According to DFT-PBEsol, Pt4S3Se3Te2 (space group No. 6) (-0.8% uniaxial strain along [010]) has a length of lattice vector a of 5.097 angstrom, a cell parameter along the b axis of 3.719 angstrom, a cell parameter along the c axis of 13.00 angstrom, a mass per unit volume of 9.223 g cm⁻³, a ⟨d_NN⟩ of 2.467 angstrom and a smallest first-neighbour distance of platinum of 2.389 angstrom. According to DFT-PBEsol, PtNi5Ge2Si4 (space group No. 6) (+3% biaxial strain in the (010) plane) has a length of lattice vector a of 5.871 angstrom, a cell parameter along the b axis of 3.161 angstrom, a cell parameter along the c axis of 8.114 angstrom, a mass per unit volume of 8.247 g cm⁻³, a ⟨d_NN⟩ of 2.373 angstrom and a smallest first-neighbour distance of silicon of 2.332 angstrom. At the DFT-PBEsol level, InAlSe3 (space group C2/m) shows a length of lattice vector a of 16.33 angstrom, a cell parameter along the b axis of 3.931 angstrom, a cell parameter along the c axis of 7.654 angstrom, a mass per unit volume of 5.249 g cm⁻³, a ⟨d_NN⟩ of 2.541 angstrom and an angle between the a and c axes of the conventional cell of 102.8 deg. At the DFT-PBEsol level, AlTaO4 (space group No. 36) shows a length of lattice vector a of 3.618 angstrom, a cell parameter along the b axis of 15.94 angstrom, a cell parameter along the c axis of 4.933 angstrom, a mass per unit volume of 6.351 g cm⁻³, a ⟨d_NN⟩ of 1.838 angstrom and a smallest first-neighbour distance of tantalum of 1.817 angstrom. Experimentally, AlTaO4 (alumotantite, Pbcn) has a density of 7.47 g/cm³.